Computed values

With WC, we obtain for Cu substituting for Si in Ta2Si in I4/mcm (1 in 8) (remark: doubtful: it includes the strain energy of another functional's geometry) a substitution energy of 1.33 eV. Calculations on substitutional gold on the iridium site (Au(Ir)) (next to 6 Ir, 2 Ru and 5 Si) in Ir3RuSi2 in Pmc2_1 (1/12 substitution) with r2SCAN yield a substitution energy of 1.39 eV. With r²SCAN+D3(BJ), we obtain for As substituting for Se (site 2 of 4) in In5Ga3Te4Se4 in P3m1 (1 in 12) a substitution energy of 1.22 eV. Calculations on substitutional oxygen on the nitrogen site (O(N)) in UN2 in Fm-3m (1/32 substitution) with BEEF-vdW (remark: doubtful) yield a substitution energy of -3.22 eV. Calculations on substitutional arsenic on the silicon site (As(Si)) (next to 5 Ni, 2 Pd and 2 Pt) in Ni5Pd2PtSi4 in Pm (1/8 substitution) with HSE06 yield a substitution energy of 0.95 eV. Calculations on substitutional silver on the palladium site (Ag(Pd)) (next to 2 In and 10 Pd) in InPd5 in R32 (1/20 substitution) with r²SCAN+rVV10 yield a substitution energy of 0.09 eV. With rVV10, we obtain for substitutional arsenic on the selenium site (As(Se)) (site 2 of 2) in W3Se2Te4 in P3m1 (1/8 substitution) a substitution energy of 1.21 eV. Calculations on substitutional zinc on the aluminum site (Zn(Al)) in Al2Mg5Ba in Immm (1/16 substitution) with HSE06 yield a substitution energy of 0.00 eV. With SevenNet-l3i5 (machine-learned potential), we obtain for Pt substituting for In in InTe in Fm-3m (1 in 16) a substitution energy of 0.31 eV. Calculations on substitutional hafnium on the yttrium site (Hf(Y)) in In8CoY2 in Cmmm (1/6 substitution) with PBEsol yield a substitution energy of 1.50 eV. With r2SCAN, we obtain for Sr substituting for Ba in BaCu2O2 in I41/amd (1 in 6) a substitution energy of -0.09 eV. Calculations on Sn substituting for Ge in SrGeP2O8 in C2/m (1 in 4) with HSE06 (remark: doubtful: it includes the strain energy of another functional's geometry) yield a substitution energy of 0.01 eV. With PBEsol, we obtain for substitutional zinc on the indium site (Zn(In)) in InAu2Pd in I-4m2 (1/8 substitution) a substitution energy of 0.13 eV. With r2SCAN, we obtain for substitutional carbon on the phosphorus site (C(P)) in Al6N5P in P31m (1/6 substitution) a substitution energy of 2.02 eV. Calculations on substitutional sodium on the platinum site (Na(Pt)) (site 1 of 3) in PtS in P4_2/m (1/16 substitution) with HSE06 (remark: doubtful: it includes the strain energy of another functional's geometry) yield a substitution energy of 1.31 eV. With r2SCAN, we obtain for substitutional aluminum on the mercury site (Al(Hg)) (site 1 of 2) in Hg2CuBS4 in I-4 (1/8 substitution) a substitution energy of -1.43 eV.